r²SCAN with HSE06 band edges predicts that N on O's site in rutile SnO2 [P42/mnm] (remark: this method missed its lab check on levels) has a zero-phonon line for hole capture in charge state -1 of 2.59 eV, a Franck–Condon shift for hole capture at charge -1 of 0.89 eV, a mean energy of the phonons coupled to hole capture by a centre of charge -1 of 54 meV, a lower bound on the electron–phonon coupling strength (Huang–Rhys S) for hole capture at defect charge -1 of 16.6, a ΔEb (classical, nonradiative hole capture, q = -1) of 0.81 eV and a PL FWHM (300 K, hole capture, initial charge -1) of 0.58 eV.
scalar-relativistic r²SCAN gives the isolated neutral V–Rh diatomic system (lowest electronic state found, head-on collision, by centre-of-mass energy) (remark: not checked against measurements; r2SCAN's free V atom has a configuration that isn't the lowest in CCSD(T)) an apsis of the collision at 1 eV of 1.545 Å, an apsis of the collision at 3 eV of 1.494 Å, an apsis of the collision at 10 eV of 1.381 Å, an apsis of the collision at 30 eV of 1.222 Å and an apsis of the collision at 100 eV of 1.005 Å.